DFT results

We ran r²SCAN+SOC on a neutral La-on-Y antisite (site 4 of 5) in LaY14Zr [P4/mmm] (32-atom cell) and found that its density of states within about 0.4 eV of the Fermi level is 1.534 states/eV per atom.
We ran DFT-HSE06 on hafnium at the tantalum position (HfTa) (12-fold site) in Ta3B2 [P4/mbm, no. 127] (1-in-24 replacement) (remark: doubtful: the average over energy may be far from the value at the Fermi level itself, and can even change the other way) and found that its density of states within about 0.4 eV of the Fermi level is 0.238 states/eV per atom.
When cobalt at the nickel position (Co_Ni) in NiV7 [Im-3m, no. 229] (1-in-4 replacement) is calculated with rev-vdW-DF2, the density of states within about 0.4 eV of the Fermi level is 1.373 states/eV per atom.
When the neutral barium vacancy (VBa) in BiCaBa2O6 [R-3, no. 148] (supercell of 30 atoms) is calculated with WC, the density of states within about 0.4 eV of the Fermi level is 0.976 states/eV per atom.
When Zn2Ag10Ba [P-1, no. 2] is calculated with DFT-PBEsol, the density of states within about 0.4 eV of the Fermi level is 0.328 states/eV per atom.
We ran DFT-PBEsol on zirconium at the scandium position (ZrSc) (14-fold site) in Ga2InRuSc4 [R-3m, no. 166] (1-in-16 replacement) and found that its density of states within about 0.4 eV of the Fermi level is 0.488 states/eV per atom.
We ran DFT-r2SCAN on tin at the titanium position (SnTi) in In5Ti2 [P4/mbm, no. 127] (1-in-8 replacement) and found that its density of states within about 0.4 eV of the Fermi level is 0.583 states/eV per atom.
When a neutral Mo vacancy (site 1 of 3) in TiMo3C2N2 [P3m1] (32-atom cell) is calculated with HLE17, the density of states within about 0.4 eV of the Fermi level is 0.471 states/eV per atom, the spin polarisation near the Fermi level is 6.92 % and the largest spin moment on one atom is 0.794 μB.
When the neutral rhodium vacancy (VRh) in PtRhMg6 [C2/m, no. 12] (supercell of 32 atoms) is calculated with WC, the density of states within about 0.4 eV of the Fermi level is 0.370 states/eV per atom.
We ran rev-vdW-DF2 on TiRhAs [P31m] and found that its density of states within about 0.4 eV of the Fermi level is 0.744 states/eV per atom.
We ran r²SCAN+D3(BJ) on iodine at the tellurium position (ITe) in ZrHfCTe [P6_3mc, no. 186] (1-in-8 replacement) and found that its density of states within about 0.4 eV of the Fermi level is 0.278 states/eV per atom.
We ran DFT-HSE06 on CoTiSi [P-62m, no. 189] and found that its density of states within about 0.4 eV of the Fermi level is 0.331 states/eV per atom.
When Pb substituting for Pt (next to 2 Cu and 10 Pt) in Pt7Cu [Fm-3m] (14.3% Pb) is calculated with r²SCAN+rVV10, the density of states within about 0.4 eV of the Fermi level is 0.670 states/eV per atom.
When a neutral Ga vacancy (4-fold site) in Sr2Au4InGa3 [P-4m2] (30-atom cell) is calculated with MS1, the density of states within about 0.4 eV of the Fermi level is 0.442 states/eV per atom.
We ran DFT (LDA) on cadmium at the gold position (CdAu) in Sn4AuNi2 [R-3m, no. 166] (1-in-4 replacement) and found that its density of states within about 0.4 eV of the Fermi level is 0.398 states/eV per atom.
We ran DFT-PBEsol on the neutral rhodium vacancy (VRh) in Rh4LaGe2 [P4_2/mnm, no. 136] (supercell of 28 atoms) and found that its density of states within about 0.4 eV of the Fermi level is 0.725 states/eV per atom.
We ran DFT-r2SCAN on PtNiIr16 [C2/m, no. 12] and found that its density of states within about 0.4 eV of the Fermi level is 0.999 states/eV per atom and its energy of mixing from Ir8Pt and Ir8Ni in the I4/mmm structure is 0.386 meV/atom.
When a neutral Sn-on-Au antisite in AuCuNi3Sn2 [P1] (35-atom cell) is calculated with DFT-r2SCAN, the density of states within about 0.4 eV of the Fermi level is 0.620 states/eV per atom.
When cobalt at the platinum position (CoPt) in NiPt3Se8 [R-3m, no. 166] (1-in-12 replacement) is calculated with DFT-PBEsol, the density of states within about 0.4 eV of the Fermi level is 0.304 states/eV per atom.
When RhFeSrAs2 [I-4m2, no. 119] is calculated with DFT (LDA), the density of states within about 0.4 eV of the Fermi level is 0.540 states/eV per atom.
We ran SCAN+rVV10 on silicon at the carbon position (SiC) (site 1 of 2) in Ti8C4NO3 [R-3m, no. 166] (doped with 25% silicon) and found that its density of states within about 0.4 eV of the Fermi level is 0.397 states/eV per atom.
When a neutral hydrogen interstitial defect (H_i) in ordered In2.5Ga0.5S4 [I-4, no. 82] (supercell of 28 atoms) is calculated with DFT-HSE06, the density of states within about 0.4 eV of the Fermi level is 0.192 states/eV per atom.
We ran DFT-r2SCAN on a neutral silver-on-selenium antisite (AgSe) in AgPd2Se4 [Fd-3m, no. 227] (supercell of 56 atoms) and found that its density of states within about 0.4 eV of the Fermi level is 0.480 states/eV per atom.
We ran HISS on a neutral H interstitial in Zr3SeTe5 [P3m1] (36-atom cell) and found that its density of states within about 0.4 eV of the Fermi level is 0.151 states/eV per atom.